Calculated properties

Calculations on the (11-20) surface of LaYO3 (P3m1) (7.6 Å film) with PBEsol yield an ionization potential (IP) of 4.2 eV.

Calculations on a neutral carbon-site vacancy (site 4 of 6) in GeSi₅C₆ (#156) (48-atom cell) with PBEsol yield an average outward relaxation of the first-neighbor shell around the defect of 0.004 angstrom and a maximum host-atom displacement Δr_max of 0.128 angstrom.

Calculations on Sc₄InN₅(010) surface (#71) (9.0 Å film) with r2SCAN yield a calculated direct band gap of 1.183 eV.

Calculations on aluminum at the germanium position (site 1 of 5) in Si₇Ge₅N₁₆ (#1) (1 in 5) with PBEsol yield an a of 5.744 angstrom, a b-axis lattice constant of 7.957 angstrom, a c-axis lattice parameter of 8.003 angstrom, an avg. dopant–NN distance (4 neighbors) of 1.859 angstrom and a volume change per atom of 0.248 %.